Calculations on an intermediate of the gas-phase ligand exchange WO(CH3)Cl3 + Al(CH3)3 → WO(CH3)2Cl2 + Al(CH3)2Cl (singlet, with both the old and the new bonds) with ωB97X-D3(BJ) yield an interatomic distance R(W-Cl) for the bond cleaved during the reaction of 2.57 Å, a Mayer bond index of the W-Cl bond that the reaction cleaves of 0.50, an interatomic distance R(Al-C) for the bond cleaved during the reaction of 2.08 Å, a Mayer bond index of the Al-C bond that the reaction cleaves of 0.60, a W–C distance (bond formed in the reaction) of 2.49 Å and a MBO(W–C) for the bond formed during the reaction of 0.51.
With ωB97X-D3(BJ), we obtain for an intermediate in the gas-phase ligand-exchange reaction WO2Cl2 + BBr3 → WO2BrCl + BBr2Cl (singlet, whose only reacting bonds are the old W-Cl and the new W-Br, off the path) an interatomic distance R(W-Cl) for the bond cleaved during the reaction of 2.29 Å, a Mayer bond index of the W-Cl bond that the reaction cleaves of 1.12, an interatomic distance R(B-Br) for the bond cleaved during the reaction of 3.52 Å, a Mayer bond index of the B-Br bond that the reaction cleaves of 0.00, a W–Br distance (bond formed in the reaction) of 2.44 Å and a MBO(W–Br) for the bond formed during the reaction of 1.11.